Mg2CoIr5B2 [#127]
functional: r2SCAN
phonon cut-off frequency ν_max: 702 cm-1
average phonon frequency: 245 cm-1
θD (from mean phonon frequency): 469 K
largest phonon band gap: 67 cm-1
vibrational energy at 0 K: 45.5 meV/atom
specific heat at constant volume at 298 K: 0.198 J/(g K)

Rb2W3O9(TeO3) [P31c]
functional: r2SCAN
phonon cut-off frequency ν_max: 976 cm-1
average phonon frequency: 351 cm-1
θD (from mean phonon frequency): 674 K
largest phonon band gap: 110 cm-1
vibrational energy at 0 K: 65.4 meV/atom
specific heat at constant volume at 298 K: 0.329 J/(g K)

ZnRuO4 [#13]
functional: r2SCAN
remark: may be too low, without LO-TO splitting
phonon cut-off frequency ν_max: 814 cm-1

ZnMnGa4S8 [C2]
functional: r2SCAN
phonon cut-off frequency ν_max: 385 cm-1
highest zone-center longitudinal optical phonon frequency: 385 cm-1
average phonon frequency: 226 cm-1
θD (from mean phonon frequency): 433 K
largest phonon band gap: 35 cm-1
vibrational energy at 0 K: 41.9 meV/atom

Sc2GaVO6 [#146]
functional: r²SCAN+U
phonon cut-off frequency ν_max: 698 cm-1
highest zone-center longitudinal optical phonon frequency: 698 cm-1
average phonon frequency: 367 cm-1
θD (from mean phonon frequency): 704 K
largest phonon band gap: 0 cm-1
vibrational energy at 0 K: 68.3 meV/atom

GdBiO4 [#15]
functional: r2SCAN
phonon cut-off frequency ν_max: 654 cm-1
average phonon frequency: 313 cm-1
θD (from mean phonon frequency): 601 K
largest phonon band gap: 0 cm-1
vibrational energy at 0 K: 58.2 meV/atom
specific heat at constant volume at 298 K: 0.280 J/(g K)

SrSb2F12 [#2]
functional: r²SCAN+rVV10
phonon cut-off frequency ν_max: 725 cm-1
highest zone-center longitudinal optical phonon frequency: 725 cm-1
average phonon frequency: 303 cm-1
θD (from mean phonon frequency): 581 K
largest phonon band gap: 152 cm-1
vibrational energy at 0 K: 56.3 meV/atom

GaAlSe3 [#9]
functional: r²SCAN+rVV10
phonon cut-off frequency ν_max: 430 cm-1
highest zone-center longitudinal optical phonon frequency: 430 cm-1
average phonon frequency: 187 cm-1
θD (from mean phonon frequency): 358 K
largest phonon band gap: 34 cm-1
vibrational energy at 0 K: 34.7 meV/atom

Ca2GaSbSe5 [#36]
functional: r²SCAN+rVV10
phonon cut-off frequency ν_max: 295 cm-1
highest zone-center longitudinal optical phonon frequency: 295 cm-1
average phonon frequency: 134 cm-1
θD (from mean phonon frequency): 258 K
largest phonon band gap: 16 cm-1
vibrational energy at 0 K: 25.0 meV/atom

Mn(H2PO2)2 [#148]
functional: r2SCAN
phonon cut-off frequency ν_max: 2441 cm-1
average phonon frequency: 769 cm-1
θD (from mean phonon frequency): 1476 K
largest phonon band gap: 1151 cm-1
vibrational energy at 0 K: 143.1 meV/atom
specific heat at constant volume at 298 K: 0.793 J/(g K)

AgZnInTe3 [#8]
functional: r²SCAN+rVV10
phonon cut-off frequency ν_max: 200 cm-1
highest zone-center longitudinal optical phonon frequency: 200 cm-1
average phonon frequency: 110 cm-1
θD (from mean phonon frequency): 212 K
largest phonon band gap: 0 cm-1
vibrational energy at 0 K: 20.5 meV/atom

nickel tetrachloroaluminate [#15]
functional: r²SCAN+U+rVV10
phonon cut-off frequency ν_max: 576 cm-1
highest zone-center longitudinal optical phonon frequency: 576 cm-1
average phonon frequency: 215 cm-1
θD (from mean phonon frequency): 413 K
largest phonon band gap: 85 cm-1
vibrational energy at 0 K: 40.0 meV/atom